With GGA-PBEsol, we obtain for the carbon-containing Σ = 5 (001) twist boundary in face-centred cubic Cu (1.56 at/nm² of solute) (remark: the same calculation in r2SCAN missed its lab check) a lowest segregation energy E$_{seg}$,min with respect to the most stable solute site in bulk Cu (negative if bound) of -0.91 eV.